Simulation summary

* Si2CN4 in Aea2, Sb on C's site: r2SCAN with HSE06 band edges + a polaron self-interaction correction (remark: this method missed its lab check on levels) ZPL (e⁻ capture at q = 0) 3.39 eV, Franck-Condon shift d$_{FC}$ for capture of an electron by a center of charge 0 0.62 eV, average phonon energy for electron capture in charge state 0 86 meV, lower bound on the Huang–Rhys factor S for electron capture in charge state 0 7.2, classical barrier for electron capture by multiphonon emission at a center of charge 0 3.11 eV, PL FWHM (300 K, electron capture, initial charge 0) 0.56 eV
* GaAl$_3$P$_4$ in P$\bar{4}$3m, No. 215, interstitial W, an ordered alloy: r2SCAN with HSE06 band edges (remark: a lower state may be missing) E$_{ZPL}$ (hole capture, initial charge 0) 1.27 eV, Franck–Condon relaxation energy on hole trapping by the 0 charge state 0.17 eV, ⟨ħω⟩ (h⁺ capture, initial q = 0) 41 meV, lower bound on the Huang–Rhys factor S for hole capture in charge state 0 4.1, classical barrier ΔE$_b$ for non-radiative hole capture in the 0 charge state 1.81 eV, emission bandwidth at room temperature for hole capture by a center of charge 0 0.24 eV
* MgZnSe2 in P-4m2, Hf on Mg's site, an ordered alloy: r2SCAN+rVV10 with HSE06 band edges E$_{ZPL}$ (hole capture, initial charge +1) 1.99 eV, Franck–Condon relaxation energy on hole trapping by the +1 charge state 0.39 eV, ⟨ħω⟩ (h⁺ capture, initial q = +1) 26 meV, lower bound on the Huang–Rhys factor S for hole capture in charge state +1 15.1, classical barrier ΔE$_b$ for non-radiative hole capture in the +1 charge state 1.63 eV, emission bandwidth at room temperature for hole capture by a center of charge +1 0.35 eV
* Al$_4$Sb$_3$As in P$\bar{4}$3m, No. 215, Sn-for-As substitution, an ordered alloy: r2SCAN+rVV10 with HSE06 band edges (remark: this method missed its lab check on levels) ZPL (e⁻ capture at q = 0) 1.02 eV
* zinc-blende CdTe in F-43m, Ti on Cd's site: r2SCAN+rVV10 with HSE06 band edges (remark: this method missed its lab check on levels) E$_{ZPL}$ (hole capture, initial charge 0) 0.89 eV
* magnesium aluminate spinel in Fd$\bar{3}$m, No. 227, vanadium-for-Al substitution: DD-RSH-CAM (remark: this method missed its lab check on levels) ZPL (e⁻ capture at q = +1) 5.78 eV, Franck-Condon shift d$_{FC}$ for capture of an electron by a center of charge +1 1.31 eV, average phonon energy for electron capture in charge state +1 92 meV, lower bound on the Huang–Rhys factor S for electron capture in charge state +1 14.3, classical barrier for electron capture by multiphonon emission at a center of charge +1 3.80 eV, PL peak position for radiative electron capture by the +1 charge state 4.47 eV
* InAlP$_2$ in P$\bar{4}$m2, No. 115, interstitial Mo: hybrid DFT (HSE06) (remark: a lower state may be missing; this method missed its lab check on levels) E$_{ZPL}$ (hole capture, initial charge 0) 1.19 eV, Franck–Condon relaxation energy on hole trapping by the 0 charge state 0.19 eV, ⟨ħω⟩ (h⁺ capture, initial q = 0) 32 meV, lower bound on the Huang–Rhys factor S for hole capture in charge state 0 5.8, classical barrier ΔE$_b$ for non-radiative hole capture in the 0 charge state 1.36 eV, PL band maximum ħω_max for radiative capture of a VBM hole in charge state 0 1.01 eV
* luzonite Ga3AlAs4 in P-43m, interstitial Fe, an ordered alloy: r2SCAN with HSE06 band edges (remark: a lower state may be missing) E$_{ZPL}$ (hole capture, initial charge 0) 1.09 eV, Franck–Condon relaxation energy on hole trapping by the 0 charge state 0.17 eV, ⟨ħω⟩ (h⁺ capture, initial q = 0) 26 meV, lower bound on the Huang–Rhys factor S for hole capture in charge state 0 6.6, classical barrier ΔE$_b$ for non-radiative hole capture in the 0 charge state 1.24 eV, emission bandwidth at room temperature for hole capture by a center of charge 0 0.23 eV
* α-aluminum fluoride in R$\bar{3}$c, No. 167, interstitial Ag: DD-RSH-CAM (remark: a lower state may be missing; the carriers may be the host's own; a charge may not be stable; this method missed its lab check on levels) ZPL (e⁻ capture at q = +2) 11.55 eV, Franck-Condon shift d$_{FC}$ for capture of an electron by a center of charge +2 1.82 eV, average phonon energy for electron capture in charge state +2 67 meV, lower bound on the Huang–Rhys factor S for electron capture in charge state +2 27.1, classical barrier for electron capture by multiphonon emission at a center of charge +2 13.03 eV, PL peak position for radiative electron capture by the +2 charge state 9.73 eV
* PZT 50/50 (Pb$_2$ZrTiO$_6$) in R3m, No. 160, Ag-for-Zr substitution: hybrid DFT (HSE06) ZPL (e⁻ capture at q = -2) 2.91 eV, Franck-Condon shift d$_{FC}$ for capture of an electron by a center of charge -2 1.30 eV, average phonon energy for electron capture in charge state -2 60 meV, classical barrier for electron capture by multiphonon emission at a center of charge -2 0.50 eV, PL peak position for radiative electron capture by the -2 charge state 1.61 eV, PL FWHM (300 K, electron capture, initial charge -2) 0.73 eV
* tetragonal barium titanate in P4mm, No. 99, Ce-for-Ba substitution: r2SCAN with HSE06 band edges (remark: the perfect host is probably unstable at 0 K; not checked against measurements) E$_{ZPL}$ (hole capture, initial charge +1) 1.91 eV, Franck–Condon relaxation energy on hole trapping by the +1 charge state 0.74 eV, ⟨ħω⟩ (h⁺ capture, initial q = +1) 45 meV, lower bound on the Huang–Rhys factor S for hole capture in charge state +1 16.5, classical barrier ΔE$_b$ for non-radiative hole capture in the +1 charge state 0.47 eV, emission bandwidth at room temperature for hole capture by a center of charge +1 0.51 eV
* ScAl7N8 in Cm, Re on Al's site, an ordered alloy, on the 2a site with 4 N neighbours at a mean 1.91 Å: hybrid DFT (HSE06) ZPL (e⁻ capture at q = +2) 3.05 eV, Franck-Condon shift d$_{FC}$ for capture of an electron by a center of charge +2 0.66 eV, average phonon energy for electron capture in charge state +2 85 meV, lower bound on the Huang–Rhys factor S for electron capture in charge state +2 7.7, classical barrier for electron capture by multiphonon emission at a center of charge +2 2.18 eV, PL peak position for radiative electron capture by the +2 charge state 2.40 eV